With ωB97M-V/SMD//B3LYP-D4, we obtain for the reaction in water in which HO2⁻ retains its O–O bond while cleaving the Si–O bond of a SiF3-OSi(OH)3 cluster used to model SiO2 (plus 3 explicit H2O, etchant conc. 1 M, proceeding associatively) (remark: this method missed its lab check) an electronic energy of the third intermediate relative to the separated reactants (adduct) of -137.8 kJ/mol, an electronic energy of the fourth transition state relative to the separated reactants (2 H transfers) of -103.6 kJ/mol, an electronic energy of the fourth intermediate relative to the separated reactants (adduct) of -106.7 kJ/mol, an electronic energy of the fifth intermediate relative to the separated reactants (adduct) of -118.9 kJ/mol, an electronic energy of the sixth transition state relative to the separated reactants (Si-O breaks) of -111.7 kJ/mol and an electronic energy of the product complex relative to the separated reactants of -138.3 kJ/mol.
With ωB97M-V/SMD//B3LYP-D4, we obtain for the Si-N bond-breaking reaction in wet etching of silicon nitride by aqueous H3PO4 plus H3O⁺ (cluster model Si(NH2)2(OH)-NHSiH3) (3 additional explicit water molecules, 1 M preassociated etchant, associative pathway) (remark: this method missed its lab check) an electronic energy of the third intermediate relative to the separated reactants (adduct) of -157.1 kJ/mol and an electronic energy of the product complex relative to the separated reactants of -231.2 kJ/mol.
Calculations on the splitting of Ge(OH)2F-OSiH3 (model cluster for the oxide of SiGe) at its Ge–O bond with HF2⁻ as the etchant in aqueous medium (plus 3 explicit H2O, etchant conc. 1 M, proceeding associatively) with ωB97M-V/SMD//B3LYP-D4 (remark: this method missed its lab check) yield an electronic energy of the third intermediate relative to the separated reactants (adduct) of -94.0 kJ/mol, an electronic energy of the fourth transition state relative to the separated reactants (Ge-O breaks) of -79.3 kJ/mol and an electronic energy of the product complex relative to the separated reactants of -95.1 kJ/mol.
With ωB97M-V/SMD//B3LYP-D4, we obtain for the aqueous cleavage of the Si-Sn bond of SiH2(OH)-SnH3 (a cluster model of SiGeSn) by HF (3 further explicit waters, etchant at 1 mol/L, associative path) (remark: this method missed its lab check) an electronic energy of the third intermediate relative to the separated reactants (with the bond broken and a new group on the center) of -35.5 kJ/mol, an electronic energy of the fourth transition state relative to the separated reactants (H transfer) of -16.8 kJ/mol and an electronic energy of the product complex relative to the separated reactants of -126.1 kJ/mol.